| Crystal | Space group | Theory | Result | experiment |
|---|---|---|---|---|
| ZnF₂ | I-42d, tetragonal | r2SCAN meta-GGA | density 2.44 g/cm³; cohesive energy 3.47 eV/atom | ZnF2 (P42/mnm): cohesive energy 244.8 kcal/mol (298 K, atomization enthalpy); ZnF2 (rutile, P42/mnm): density 4.95 g/cm³ (296 K, X-ray density) |
| Mg₂ScSi₂ | P4/mbm, tetragonal | r2SCAN meta-GGA | density 2.63 g/cm³; energy above competing phases 121 meV/atom; cohesive energy 3.71 eV/atom; states at Fermi level 0.26 per eV per atom | - |